With DFT-PBE, we obtain for a neutral Si vacancy (site 1 of 2) in SnGe3Si2N8 [Pm] (28-atom cell) a calculated energy separation between the highest filled and lowest empty states of 0.000 eV. With PBE+D3(BJ), we obtain for Si<sub>As</sub> in In<sub>3</sub>N<sub>2</sub>As [No. 186] (16.7% Si-doped) a calculated energy separation between the highest filled and lowest empty states of 0.000 eV. With B3LYP, we obtain for a neutral N vacancy (site 4 of 6) in GaAl2N3 [P3m1] (48-atom cell) a calculated energy separation between the highest filled and lowest empty states of 0.000 eV. With DFT-PBEsol, we obtain for P<sub>In</sub><sup>0</sup> (site 2 of 3) in In<sub>3</sub>Ga<sub>3</sub>PAs<sub>5</sub> [No. 146] (calculated in a cell of 24 atoms) a calculated energy separation between the highest filled and lowest empty states of 0.000 eV. With DFT-HSE06, we obtain for Cu<sub>Mg</sub> in ordered Mg<sub>0.25</sub>Zn<sub>0.75</sub>O [No. 156] (sublattice concentration 1/4) a calculated energy separation between the highest filled and lowest empty states of 2.773 eV, a net magnetic moment of the simulation cell (spin only) of 1 Bohr magnetons and a maximum local spin moment of 0.780 Bohr magnetons. With DFT-r2SCAN, we obtain for Bi substituting for Se in zinc-blende HgSe [F-43m] (1 in 16) a calculated energy separation between the highest filled and lowest empty states of 0.000 eV. Calculations on Ga<sub>W</sub> in tungsten diselenide [No. 194] (-4.5% biaxial strain in the (0001) plane, 1/8 doping) with DFT-PBEsol yield a calculated energy separation between the highest filled and lowest empty states of 0.000 eV. With HSE06@PBE, we obtain for a neutral As-on-Al antisite (site 3 of 6) in GaAl6As7 [Cm] (42-atom cell) a calculated energy separation between the highest filled and lowest empty states of 0.680 eV.